DFT results

We ran PET-MAD, on structures that it relaxed and DFT didn't on the (111) face of L12 trinickel aluminide (remark: on (111), O next to Al, H to Al and Ni) and found that its energy barrier for dissociating gaseous H2O on the surface from a machine learning force field (MLFF), with structures optimised by the same model is 0.10 eV, its MLIP activation barrier Ea for dissociation of adsorbed H2O at MLIP-optimized geometries is 0.49 eV and its ETS for H2O dissociation (relaxed and evaluated with an ML potential) is 0.10 eV.